Within derived from the RPA on the volume (on r2SCAN's orbitals), ThNi2 in Cmmm is found to have a RPA-calculated Th mass loading per unit volume of 6.91 g cm⁻³. AlSr3O4F in #140 was studied in r²SCAN, where its formation energy equals -3.35 eV per atom. Within r²SCAN, Pd2LaSb2 in #129 is found to have a formation energy of -0.95 eV per atom. IrMn in #187 was studied in r²SCAN, where its magnetisation μ_0M equals 0.00 T, its Fermi-level spin polarization magnitude equals 0.00 % and its E(lowest non-FM order) − E(FM) equals -460 meV per magnetic atom. Fe3VSi2 in #12 was studied in r²SCAN, where its formation energy equals -0.33 eV per atom. Within G0W0 with the Bethe-Salpeter equation (from r2SCAN), TiZrCa2Ge2O10 in #2 is found to have an energy of the lowest-lying direct excitonic state at the G₀W₀+BSE level of 4.20 eV and a theoretical electron–hole binding energy counted in the optical gap E_opt of 1.46 eV. Within HSE06, Ba2SiSe3S in #11 is found to have a theoretical lowest direct bandgap of 3.38 eV. Within HSE06, VCa5O6 in #12 is found to have a theoretical electronic band gap of 3.20 eV. Li2SnS3 in C2/c (light: 520, lifetime: 1, gap: HSE06, bands: semilocal, shift: -0.03) was studied in a photovoltaic cell's simulation (drift-diffusion from r2SCAN+rVV10 and HSE06, with an input set by hand) (remark: with an input set by hand), where its optical-to-electrical conversion efficiency under 520 nm laser irradiation equals 2.93 %, its V_oc under 520 nm laser irradiation equals 1.53 V, its I_sc per watt of incident laser power at 520 nm equals 34 mA/W and its FF under 520 nm laser irradiation equals 56 %. Mg2TeO5 in #15 was studied in AFQMC on the volume (with the RPA's size correction), where its B_0 (AFQMC) equals 140 GPa, its AFQMC atomic volume equals 11.05 Å³/atom and its AFQMC volume correction equals -0.3 %. The (110) surface of Ti3SbN in Pm-3m was studied in r²SCAN, where its surface energy per unit area equals 1.54 J/m^2. CuFe8Zr3 in #160 was studied in r²SCAN, where its theoretical density equals 7.65 g cm⁻³, its energy relative to the most stable decomposition products equals 73 meV/atom, its E_coh equals 4.94 eV per atom and its DOS at E_F equals 0.70 per eV per atom.